## α-cristobalite SiO2(101) with 4.9 Q³ silanols/nm², surface O atom (bonded to Si, and to Si of the adsorbate; level with the adsorbate-free surface's top heavy atom) beside the adsorbed product of the step O-H* + SiMe3(NC4H8) → O-SiMe2(NC4H8)* + CH4, adsorption density 0.61 nm⁻²
r²SCAN ΔSCF on r²SCAN+rVV10 geometries results
remark: its lab check passed, but had no case like this; the product may have lower forms
core-level O 1s binding energy (from the vacuum level of the adsorbate-free surface, calibrated to one measured line): 537.65 eV
core-level O 1s binding-energy shift (relative to the substrate's own line): -0.32 eV
initial-state part of the O 1s shift (relative to the substrate's own line): -0.24 eV
final-state (screening) part of the O 1s shift (relative to the substrate's own line): -0.08 eV

## gaseous Cp⁺, triplet, cation of: cyclopentadienyl radical
r²SCAN-D4//ωB97X-D3(BJ) results
remark: the singlet is spin-contaminated, so the true gap is probably about twice this
electronic energy of the singlet relative to the triplet: 0.20 eV

## cyclo[CH(SiCl)CHCHCHCH] adsorbed on Ni-terminated δ-Ni2Si(100) (axes b < a < c)
rev-vdW-DF2 results
remark: some starts fell apart, so it may be short-lived
shortest bond from adsorbate Si to surface Ni: 2.33 Å
shortest bond from adsorbate Si to surface Si: 2.65 Å
shortest bond from adsorbate C to surface Ni: 2.09 Å
Cl-Si bond length within the adsorbate: 2.17 Å
Si-C bond length within the adsorbate: 1.99 Å
longest C-C bond length within the adsorbate: 1.52 Å

## a-In–Ga–Zn–O with cation ratio In:Ga:Zn = 10:1:1, O atom (bonded to 4 In at 2.11 to 2.23 Å), melt-quench model no. 3, without defects
r2SCAN meta-GGA results
remark: such values missed their lab check; a learned potential made the glass
quadrupole coupling C_Q of ¹⁷O: -1.80 MHz
field-gradient asymmetry η: 0.89

## anatase TiO2:Zn (2 Zn replacing Ti, 2 O vacancies, 8-formula-unit cell), relaxed to zero stress, lowest-energy configuration sampled, SG P21, axes as in ideal anatase, a ≤ b
PBEsol on r²SCAN+rVV10 geometries results
remark: this method missed its lab check; the anatase cell is probably only metastable; the anatase cell is partly reconstructed
optical permittivity along a: 5.38
optical permittivity along b: 5.23
optical permittivity along c: 5.34

## 0.5 ML O(3-fold hollow)/Mo(110)-(2×1), O atom (in CH3O3S; bonded to S, and to Mo of the surface) of reacted MeSO3H (split into CH3O3S (on Mo) and H (on O)), adsorption density 0.89 nm⁻²
RPBE ΔSCF on r²SCAN+rVV10 geometries results
remark: its lab check passed, but had no case like this; other products may be lower
core-level O 1s binding energy (from the Fermi level, calibrated to one measured line): 532.35 eV

## water attack facilitated by H2SO4(aq) on the SiN_x model cluster SiF3-N(SiH3)2 with rupture of the Si–N bond, associative route in 1 M pre-associated etchant with 3 extra explicit solvent waters, an alternative to the lowest-lying route located
ωB97M-V/SMD//B3LYP-D4 results
remark: this method missed its lab check; ωB97M-V's Si-N barriers are far below those from measured etch rates
Gibbs energy barrier at 25 °C (largest rise from the reactants or any minimum reached first): 47.5 kJ/mol

## amorphous In-Ga-Zn oxide (In:Ga:Zn = 2:1:1), O atom (bonded to 2 In and 2 Zn; 2.74 Å from the defect) at an O vacancy holding two H (charge +2; as one H on metal and a hydroxyl; the missing O was bonded to 2 In and 2 Zn; nearest metals Zn at 1.9 Å, In at 2.2 Å, In at 2.2 Å, Zn at 2.6 Å and Zn at 3.5 Å)
r2SCAN meta-GGA results
remark: not checked against measurements; a learned potential made the glass; without the cell's charged background, about 0.2 eV higher per unit of positive charge; with the core hole its sign may differ
initial-state O 1s binding-energy shift (relative to its element's mean in the defect-free film): 0.77 eV
initial-state O 1s binding-energy shift (relative to the same atom without the defect): 0.49 eV

## Ru2Al3 (space group I4/mmm), diffusion of interstitial Cl
r²SCAN+rVV10 on rescaled r²SCAN geometries results
remark: not checked against measurements; reaching this path from the most stable site may cost more
migration barrier for diffusion within the (001) plane (without zero-point energy): 1.78 eV
migration barrier for diffusion within the (001) plane (with zero-point energy from r2SCAN): 1.76 eV

## Rh (space group Fm-3m), diffusion of interstitial He, highest-energy TS for 3D migration, He neighbors: 4 Rh
r2SCAN meta-GGA results
Bader charge of He: -0.10 e
Bader volume of He: 3.2 Å³

## Sc(SiH3)3⁻(g) → Sc(SiH3)2(g) + SiH3⁻(g)
ωB97M-V//ωB97X-D3(BJ) results
remark: not checked against measurements
dissociation energy at 0 K: 2.96 eV

## reaction SiH* → H* + Si* on Si-terminated NbSi2(10-12)
rev-vdW-DF2 results
Si-H distance in the transition state (breaking bond): 1.95 Å
magnitude of the transition state's imaginary frequency (rigid slab): 450 cm-1
net Bader charge on the adsorbate in the transition state: -0.40 e
zero-point correction to the forward barrier: -0.08 eV

## RuAl (space group Pm-3m), boron trapped by the ruthenium vacancy, B coordination: 7 Ru + 1 Al, one Al atom shifted from Al site to Ru site
r2SCAN meta-GGA results
remark: not checked against measurements
binding energy of interstitial B to the vacancy (positive if they attract, without zero-point energy): 0.83 eV
binding energy of interstitial B to the vacancy (positive if they attract, with zero-point energy): 0.91 eV

## Si(100)-(2×1):H with one H on each dimer atom, etch step (*Ge)(*Si)(*SiH)SiH + H2O2(g) → (*Ge)(*Si)SiH(OH) + *SiH(OH) (H2O2 breaking the Si-Si dimer bond; Ge in place of one of the site's Si neighbours), 1.18 nm² surface cell
r²SCAN+rVV10 results
zero-point correction to the adsorption energy before reaction: 0.03 eV
zero-point correction to the reaction energy (from the separated reactants to the product): 0.07 eV

## water-solvated [Si(C2H5O2)(OH)3] complex, tetrahedral, singlet, ligand bound by 1 alcohol O, protonated at alcohol O; ligand, in any protonation state: ethylene glycol
ωB97M-V/SMD//B3LYP-D4 with no outer waters results
intrinsic atomic orbital charge on Si: 1.95 e
intrinsic atomic orbital charge on the ethylene glycol ligand: -0.42 e
mean intrinsic atomic orbital charge per hydroxide ligand: -0.51 e
intrinsic atomic orbital charge on the most positive H: 0.425 e

## 3-atom Mo cluster on hydroxylated monoclinic HfO2(-111), with 2.3 terminal OH and 2.3 bridging OH per nm², lowest-energy structure found, unreacted with the surface
r²SCAN+rVV10 results
remark: this method missed its lab check
binding energy per atom against isolated adatoms (positive if bound): 1.61 eV
energy to detach one atom as an isolated adatom: 2.43 eV
energy per atom relative to the bulk metal: 3.06 eV
binding energy per atom against free atoms (positive if bound): 2.93 eV